Computed values

MoSi2 (I4/mmm), free-standing 1.19 nm thick (101) film, 12 atomic layers, both faces Si-terminated and cut 0.99 Å above the next Mo layer, with 7.4 Cl atoms/nm² adsorbed in an ordered layer on the top face, 300 K, current along [010] / r2SCAN (remark: not checked against measurements; the adsorbed atoms are so close that they probably repel and overlap) / ballistic conductance per unit width at E − E<sub>F</sub> = -0.2 eV: 5.61 G₀/nm / ballistic conductance per unit width at E − E<sub>F</sub> = -0.1 eV: 4.89 G₀/nm / ballistic conductance per unit width at E − E<sub>F</sub> = +0.1 eV: 4.00 G₀/nm / ballistic conductance per unit width at E − E<sub>F</sub> = +0.2 eV: 3.59 G₀/nm
Si–Si oxidation reaction between the ClO⁻ anion and the Si(SiH<sub>3</sub>)<sub>2</sub>F–SiH<sub>3</sub> molecular cluster model of silicon in water, 3 further explicit waters, etchant at 1 mol/L, multistep oxidation / LC-ωPBE-D3(BJ)/SMD//B3LYP-D4 (remark: this method missed its lab check; no saddle was found, so a constrained structure stands in for it) / first transition-state free energy referenced to the reactants at infinite separation (silicon–oxygen bond formation, 25 °C): 39.0 kJ mol⁻¹
macedonite (TiPbO<sub>3</sub>), Fe on the Pb site / DD-RSH-CAM (remark: a further charge may be stable; this method missed its lab check) / highest stable charge state: 1 e / lowest stable charge state: -2 e
clean (100) surface of silicon with buckled dimers in a p(2×2) arrangement, one impact of a neutral 50 eV Ar atom, incident along the normal, on a line that passes 1.31 Å from Si 0.7 Å below the top and 0.90 Å from Si 1.4 Å below the top, slab at 0 K, depths below the host's highest atom, negative above it / r²SCAN molecular dynamics (remark: one trajectory, not a mean) / slab KE at t = 0.8 fs: 0.00 eV / slab KE at t = 5 fs: 0.00 eV / slab KE at t = 9.2 fs: 0.00 eV / slab KE at t = 13.5 fs: 0.04 eV / slab KE at t = 17.9 fs: 0.76 eV / slab KE at t = 23.2 fs: 9.57 eV
C interstitial near the nitrided SiO<sub>2</sub>/4H-SiC interface on the polar (0001) and (000-1) faces, 5.9 Å into the 4H-SiC from interface 1, the Si face, (0001), of 4H-SiC against nitrided SiO2, bonded to 1 C + 2 Si at charge +2, bonded to 1 C + 3 Si at charge -2, Fermi level at the VBM of 4H-SiC, against graphite / HSE06 (remark: one site in one model; its rebonding leaves an atom further out short of a bond; not checked against measurements) / ΔH<sub>f</sub> (q = -1): 8.98 eV / ΔH<sub>f</sub> (q = -2): 11.54 eV
zinc blende AlN with Ga on 12.5% of the cation sites and Y on 12.5% of the cation sites, stress-free, one quasi-random Al36Ga6Y6N48 cell / r²SCAN+rVV10 / ECN of Al: 4.0 / mean Al bond length: 1.904 Å / ECN of Y: 4.0 / mean Y bond length: 2.196 Å / ECN of Ga: 4.0 / mean Ga bond length: 1.962 Å
reaction of the TiO<sub>2</sub> model cluster Ti(OH)<sub>3</sub>-OTi(OH)<sub>3</sub> with HF<sub>2</sub>⁻ and NH<sub>4</sub>⁺ in water that breaks the Ti–O bond, 3 further explicit waters, etchant at 1 mol/L, its parts already together, an alternative to the lowest path found, a path on which the metal first binds the new group / ωB97M-V/SMD//B3LYP-D4 (remark: this method missed its lab check; the metal has fewer neighbors than in many solids, so may react far more easily than its film; the metal may hold too few waters; ωB97M-V's barriers on metals are below measured ones; forms with a further bridge, which can be much lower, were left out) / largest free energy barrier at 25 °C measured from the reactants or any preceding minimum: 61.7 kJ mol⁻¹
bare GaAs (110) substrate, Hf atom (bonded to 3 N and 5 C) of intact adsorbed HfCp(NMe2)3, coverage 0.74 per nm² / r²SCAN+rVV10 / smallest bonded Hf–N distance: 2.02 Å / maximum bond distance r<sub>max</sub>(Hf–N): 2.30 Å / smallest bonded Hf–C distance: 2.49 Å / maximum bond distance r<sub>max</sub>(Hf–C): 2.55 Å / height along the surface normal, measured from the adsorbate-free slab's topmost heavy atom: 3.1 Å
amorphous In-Ga oxide (In:Ga = 2:1), O atom (neighbours Ga at 1.82 Å (which has 5 O), Ga at 1.91 Å (6 O), In at 2.15 Å (6 O)), defect-free, quenched sample 3, 1 eV broadening, energy scale calibrated to ZnO's measured peak / r²SCAN with half a core hole (remark: such values missed their lab check; a learned potential made the glass) / leading-edge position of the O K-edge XAS at σ<sub>abs</sub> = 0.25 Mb: 532.28 eV / intensity-weighted mean energy of the O K-edge absorption (528–548 eV): 539.48 eV / O K-edge XAS peak position (1st of 2 peaks): 534.9 eV / energy position of oxygen K-edge XANES peak 2 of 2: 541.0 eV
borosilicate glass with four B to 15 Si (modelled as Si30B8O72), reaction Si-O + NH3 → Si-NH2 + H-O of one molecule with one Si-O bond, mean over 3 typical bonds / rev-vdW-DF2 on r²SCAN+rVV10 geometries (remark: the same calculation in r2SCAN+rVV10 missed its lab check on reaction energies; the glass is a bond-switching model) / ΔE<sub>rxn</sub> (vs. free molecule + empty glass, negative = favourable): 0.91 eV
amorphous Ga-Zn-O with Ga:Zn = 1:2, O atom (bonded to 2 Ga and 1 Zn at 1.84 to 2.00 Å), defect-free, quenched sample 3 / LAK on r²SCAN geometries (remark: such values missed their lab check; a learned potential made the glass) / ¹⁷O QCC (C_Q): 5.25 MHz
the reaction CH3O* → CH3* + O* on Al/Cu-terminated η2-CuAl(001) (axes b < c < a) / rev-vdW-DF2 (remark: not checked against measurements) / reaction energy with each species adsorbed separately: -0.89 eV
an adatom of Ni on the Se face on free-standing monolayer WSSe (Janus 2H) / rev-vdW-DF2 (remark: not checked against measurements) / binding energy of the free neutral atom to the sheet (positive if bound): 2.69 eV
zinc-blende GaP (F-43m), Cu on Ga's site, charge -1, spin 1/2, about C1 symmetry, nucleus: Cu with 4 P at 2.29 to 2.30 Å, part of the defect and with the most spin / r²SCAN on HSE06 geometries (remark: not checked against measurements; rough, as it's sensitive to the k-mesh) / e²Qq/h for ⁶³Cu: -47.4 MHz
the second transition state in the aqueous cleavage of the Si-N bond of SiF3-N(SiH3)2 (a cluster model of silicon nitride) by water, 2 further explicit waters, in pure water, associative path; at this point: Si-O forms / B3LYP-D4/C-PCM / Si–N distance to the leaving group: 1.730 Å / unsigned wavenumber of the imaginary mode: 68 cm⁻¹ / incipient Si–O bond length: 2.941 Å / angle between the forming bond and the leaving-group bond: 176 degrees
monoclinic ZrO<sub>2</sub> (P2<sub>1</sub>/c), S on the O site, charge -1, spin 1/2, on the O site with 3 Zr at a mean 2.09 Å, about C1 symmetry, nucleus: Zr with 7 O at 2.03 to 2.32 Å, 4.0 Å from the atom with the most spin / HSE06 (remark: hardly checked against measurements for such a metal; the orbital term is left out, and may be large; the isotropic part lacks core polarization) / ⁹¹Zr anisotropic hyperfine coupling constant b (A∥ = a + 2b): 0.88 MHz
isolated Mg adatom at the B-type step (triangular microfacet) on Hf(0001) / PBEsol / energy change for attachment to the step from the lower terrace, relative to the terrace site: -0.323 eV
zinc-blende ZnS (F-43m), Ag on Zn's site next to a vacancy of S, charge +1, atom: S with 3 Zn at 2.28 to 2.31 Å and 1 Ag at 2.42 Å, 2.4 Å from the defect / r2SCAN / ground-state Bader charge of S: -0.90 e / Bader charge difference Δq of S (defective minus pristine crystal): 0.04 e
polar orthorhombic HfO<sub>2</sub> (Pca2<sub>1</sub>), C on the O site complexed with C on the O site, charge -1, spin 1/2, on the O site with 4 Hf at a mean 2.18 Å and the O site with 4 Hf at a mean 2.18 Å, about C1 symmetry, nucleus: Hf with 6 O at 2.05 to 2.27 Å and 1 C at 2.33 Å, 3.56 Å from the atom with the most spin / PBEsol on HSE06 geometries (remark: the electron may be partly the host's own) / integrated spin magnetization in the atom's Voronoi volume: 0.053 electrons
pristine (110) facet of rutile-type SnO<sub>2</sub>, surface Sn atom (bonded to 5 O, and to O of the adsorbate; 1.4 Å below the adsorbate-free surface's top heavy atom; one of 2 alike) beside reacted acetylacetone (enol) (split into C5H7O2 (on Sn) and H (on O)), coverage 0.78 per nm² / HSE06 ΔSCF on r²SCAN+rVV10 geometries (remark: its lab check passed, but had no case like this; its calibration, in a metal, may not carry over; other products may be lower) / Sn 3d5/2 binding energy (referenced to the vacuum level of the adsorbate-free surface, calibrated to one measured line): 493.40 eV
AlN (P6<sub>3</sub>mc), Al-site Fe at an a+c mixed threading dislocation (TMD), Burgers vector 1/3⟨11-23⟩, line along [0001], glide plane (1-100), lowest core structure found, one defect per 10.0 Å of line / r2SCAN (remark: this method missed its lab check in Si; may not be converged with the cell's size) / defect–dislocation binding energy at midgap E<sub>F</sub>, q = -1 at the core and q = 0 in the bulk, positive for attraction: 1.15 eV / binding energy to the dislocation in charge state +1 (positive = attractive): 2.19 eV / binding energy to the dislocation in charge state 0 (positive = attractive): 1.21 eV / binding energy to the dislocation in charge state -1 (positive = attractive): 1.79 eV
NH<sub>3</sub> attack on Si(OH)<sub>3</sub>-OH in water with cleavage of the Si-O bond, 3 further explicit waters, etchant at 1 mol/L, associative path / DLPNO-CCSD(T)/CBS//B3LYP-D4 plus ωB97M-V/SMD solvation (remark: this method missed its lab check) / relative Gibbs energy of the post-reaction complex (25 °C, separated reactants as zero): 84.6 kJ mol⁻¹
α-cristobalite SiO<sub>2</sub>(101) with a single-silanol density of 4.9 nm⁻², band of the O-H stretch of weakly hydrogen-bonded OH bonded to Si (the higher in wavenumber of 2 such; 2 modes per cell) at the reacting site before the step O-SiMe3* + BCl3 → O-BCl2* + SiMe3Cl (earlier: SiMe3(NMe2) binds at O-H and loses NMe2 as HNMe2), 1.6 nm² cell / PBEsol / average interatomic distance in the bonds that stretch: 0.980 Å
extra Si atom at an interstitial site near the SiO<sub>2</sub>/Si<sub>3</sub>N<sub>4</sub> interface, 1.8 Å into the amorphous SiO2 from interface 1, bonded to 1 N + 2 O + 1 Si at charge +2, bonded to 2 O + 2 Si at charge 0 / HISS (remark: one site in one model; shallow levels aren't counted; includes a wider rearrangement of the stack; the defect moves or rebonds away from this site) / lowest-formation-energy charge state with the Fermi level at the valence band edge of amorphous Si<sub>3</sub>N<sub>4</sub>: 2 e / equilibrium defect charge in the n-type limit, E<sub>F</sub> = E<sub>C</sub> of amorphous Si<sub>3</sub>N<sub>4</sub>: 0.00 e